Computed values

r²SCAN run on Ba2HfTaS6 (R-3m) finished: Ta–S nearest-neighbor distance = 2.42 Å, Hf–S nearest-neighbor distance = 2.51 Å, Ba–S nearest-neighbor distance = 3.44 Å